Calculated properties

| Formula | Case | Method | Remark | Result |
|---|---|---|---|---|
| 2H-MoSe<sub>2</sub> | carbon-for-molybdenum substitution (C<sub>Mo</sub>), at the chemical-potential limit giving the lowest formation energy, Δμ(C) = 0 eV, Δμ(Mo) = -2.27 eV (elemental references) | r2SCAN+rVV10 with HSE06 band edges | not checked against measurements | formation energy at the VBM for charge state +1 4.96 eV; formation energy at the VBM for charge state 0 5.21 eV; formation energy at the VBM for charge state -1 5.70 eV; formation energy at the VBM for charge state -2 6.82 eV; formation energy ΔE<sub>f</sub> with the Fermi level at the center of the bandgap 5.00 eV |
| GaP | zirconium-for-gallium substitution (Zr<sub>Ga</sub>), at the chemical-potential limit giving the lowest formation energy, Δμ(Zr) = -2.99 eV, Δμ(Ga) = -0.91 eV (elemental references) | r2SCAN with HSE06 band edges | the defect may not keep this charge in a larger cell; not checked against measurements | formation energy at the VBM for charge state -2 7.75 eV |
| c-In<sub>2</sub>O<sub>3</sub> | scandium-for-indium substitution (Sc<sub>In</sub>), 24d Wyckoff site, 6 O neighbors at an average of 2.19 Å, most favourable growth conditions, Δμ_Sc = -5.05 eV and Δμ_In = -0.02 eV relative to the elemental phases | r2SCAN with HSE06 band edges | not checked against measurements | formation energy at the VBM for charge state 0 0.23 eV; formation energy ΔE<sub>f</sub> with the Fermi level at the center of the bandgap 0.23 eV |
| hexagonal La<sub>2</sub>O<sub>3</sub> | tantalum interstitial defect (Ta<sub>i</sub>), atoms exchanged with reservoirs of the pure elements | HSE06 | a lower state may be missing; a hybrid suits this metal reservoir poorly; not checked against measurements | formation energy at the VBM for charge state +3 -5.89 eV; formation energy at the VBM for charge state +2 -2.20 eV; formation energy at the VBM for charge state +1 1.73 eV |